At the WC level, rhombohedral TaWCN (space group R3m) (remark: doubtful: it includes the strain energy of another functional's geometry) shows an E_form of -0.44 eV per atom. At the optB88-vdW level, tetragonal Al3AsSb2 (space group I-4m2) (remark: doubtful: it includes the strain energy of another functional's geometry) shows an E_form of -0.32 eV per atom. At the r2SCAN+rVV10 level, monoclinic PdN6H12O4 (space group C2/m) shows an E_form of -0.38 eV per atom. At the PBE level, rhombohedral TiNbC (space group R3m) shows an E_form of -0.60 eV per atom. According to PET-OMat-S (machine-learned potential), tetragonal NbCo2Mo (space group P4mm) has an E_form of 0.06 eV per atom. At the PBE level, LaYV2O8 (space group I-4m2) shows an E_form of -3.01 eV per atom. According to PBE, La2FeGa8 (space group P4/mmm) has an E_form of -0.40 eV per atom. At the r2SCAN level, PtCuGe2 (space group Pnnm) (remark: doubtful: it includes the strain energy of another functional's geometry) shows an E_form of -0.21 eV per atom. According to r2SCAN, tetragonal ordered Mg0.8Zn0.2O (space group I4/m) has an E_form of -2.69 eV per atom. At the MACE-MPA-0 (machine-learned potential) level, VMn2Sn (space group Fm-3m) shows an E_form of -0.05 eV per atom. At the r2SCAN level, rhombohedral VNbSi2 (space group R-3m) shows an E_form of -0.11 eV per atom. According to PBEsol, orthorhombic ZnSiO3 (space group Ibam) has an E_form of -2.23 eV per atom. Experimentally, ZnSiO3 (phase not stated) has a formation enthalpy of -1262 kJ/mol. According to PBE, HoCoGa3 (space group Pm-3m) has an E_form of -0.49 eV per atom. According to PBEsol+D3, tetragonal In2GaP3 (space group I-4m2) has an E_form of -0.24 eV per atom. According to r2SCAN, trigonal ordered SnSe0.5Te1.5 (space group P3m1) (remark: doubtful: it includes the strain energy of another functional's geometry) has an E_form of -0.05 eV per atom. At the MS2 level, monoclinic ordered Sn0.25Ge0.25Si0.5O2 (space group C2) (remark: doubtful: it includes the strain energy of another functional's geometry) shows an E_form of -2.07 eV per atom.